TaSiAs [P4/nmm], (100) surface, 5.2 Å film; DFT-PBE; calculated band gap: 0.00 eV